| Compound | Space group | Functional | Remark | Result |
|---|---|---|---|---|
| AgO4Y2 | #139 | r2SCAN | has imaginary modes; may be too low, without LO-TO splitting | phonon cut-off frequency ν_max 729 1/cm |
| F5TlZr | #14 | r2SCAN | - | phonon cut-off frequency ν_max 616 1/cm; centroid of the phonon DOS 247 1/cm; equivalent Debye temperature for the first phonon frequency moment 474 K; largest frequency gap in the phonon band structure 12 1/cm; vibrational zero-point energy 46.0 meV/atom; c_v at 298 K 0.385 J g⁻¹ K⁻¹ |
| defect chalcopyrite Ga2HgS4 | - | r2SCAN | - | phonon cut-off frequency ν_max 387 1/cm; frequency of the uppermost LO branch as q → 0 387 1/cm; centroid of the phonon DOS 208 1/cm; equivalent Debye temperature for the first phonon frequency moment 399 K; largest frequency gap in the phonon band structure 36 1/cm; vibrational zero-point energy 38.7 meV/atom |
| AlCa2S5Sc | #36 | r2SCAN | - | phonon cut-off frequency ν_max 537 1/cm; frequency of the uppermost LO branch as q → 0 537 1/cm; centroid of the phonon DOS 225 1/cm; equivalent Debye temperature for the first phonon frequency moment 432 K; largest frequency gap in the phonon band structure 39 1/cm; vibrational zero-point energy 41.9 meV/atom |
| perovskite CaHfO3 | - | r2SCAN | - | phonon cut-off frequency ν_max 794 1/cm; centroid of the phonon DOS 323 1/cm; equivalent Debye temperature for the first phonon frequency moment 619 K; largest frequency gap in the phonon band structure 116 1/cm; vibrational zero-point energy 60.0 meV/atom; c_v at 298 K 0.374 J g⁻¹ K⁻¹ |
| Co3Sb4O6F6 | R3 | r2SCAN+U | - | phonon cut-off frequency ν_max 761 1/cm; frequency of the uppermost LO branch as q → 0 761 1/cm; centroid of the phonon DOS 277 1/cm; equivalent Debye temperature for the first phonon frequency moment 531 K; largest frequency gap in the phonon band structure 127 1/cm; vibrational zero-point energy 51.4 meV/atom |
| IrMg2O6Rh | #146 | r2SCAN | may be too low, without LO-TO splitting | phonon cut-off frequency ν_max 635 1/cm |
| ZnAlAsS | R3m | r2SCAN | - | phonon cut-off frequency ν_max 453 1/cm; frequency of the uppermost LO branch as q → 0 453 1/cm; centroid of the phonon DOS 225 1/cm; equivalent Debye temperature for the first phonon frequency moment 432 K; largest frequency gap in the phonon band structure 80 1/cm; vibrational zero-point energy 41.9 meV/atom |
| Br2Cl2U | #12 | r2SCAN+rVV10 | - | phonon cut-off frequency ν_max 287 1/cm; frequency of the uppermost LO branch as q → 0 279 1/cm; centroid of the phonon DOS 130 1/cm; equivalent Debye temperature for the first phonon frequency moment 249 K; largest frequency gap in the phonon band structure 19 1/cm; vibrational zero-point energy 24.1 meV/atom |
| Ag3Cu3P2S8 | #1 | r2SCAN | - | phonon cut-off frequency ν_max 531 1/cm; frequency of the uppermost LO branch as q → 0 527 1/cm; centroid of the phonon DOS 212 1/cm; equivalent Debye temperature for the first phonon frequency moment 407 K; largest frequency gap in the phonon band structure 76 1/cm; vibrational zero-point energy 39.5 meV/atom |
| Ca2NbO6Ti | #11 | r2SCAN+U | - | phonon cut-off frequency ν_max 796 1/cm; centroid of the phonon DOS 339 1/cm; equivalent Debye temperature for the first phonon frequency moment 650 K; largest frequency gap in the phonon band structure 62 1/cm; vibrational zero-point energy 63.0 meV/atom; c_v at 298 K 0.620 J g⁻¹ K⁻¹ |
| Sr2ZnGe2O7 | P-421m | r2SCAN | - | phonon cut-off frequency ν_max 863 1/cm; frequency of the uppermost LO branch as q → 0 863 1/cm; centroid of the phonon DOS 343 1/cm; equivalent Debye temperature for the first phonon frequency moment 658 K; largest frequency gap in the phonon band structure 151 1/cm; vibrational zero-point energy 63.8 meV/atom |
| BeF4LiNa | #62 | r2SCAN | - | phonon cut-off frequency ν_max 977 1/cm; frequency of the uppermost LO branch as q → 0 977 1/cm; centroid of the phonon DOS 355 1/cm; equivalent Debye temperature for the first phonon frequency moment 682 K; largest frequency gap in the phonon band structure 178 1/cm; vibrational zero-point energy 66.1 meV/atom |
| FLuS | #166 | r2SCAN | - | phonon cut-off frequency ν_max 511 1/cm; centroid of the phonon DOS 220 1/cm; equivalent Debye temperature for the first phonon frequency moment 422 K; largest frequency gap in the phonon band structure 0 1/cm; vibrational zero-point energy 40.9 meV/atom; c_v at 298 K 0.296 J g⁻¹ K⁻¹ |
| CsGaTiO4 | Cm | r2SCAN | - | phonon cut-off frequency ν_max 964 1/cm; frequency of the uppermost LO branch as q → 0 964 1/cm; centroid of the phonon DOS 334 1/cm; equivalent Debye temperature for the first phonon frequency moment 641 K; largest frequency gap in the phonon band structure 152 1/cm; vibrational zero-point energy 62.2 meV/atom |
| CsTbCdSe3 | Cmcm | r2SCAN+rVV10 | - | phonon cut-off frequency ν_max 220 1/cm; frequency of the uppermost LO branch as q → 0 220 1/cm; centroid of the phonon DOS 111 1/cm; equivalent Debye temperature for the first phonon frequency moment 213 K; largest frequency gap in the phonon band structure 0 1/cm; vibrational zero-point energy 20.6 meV/atom |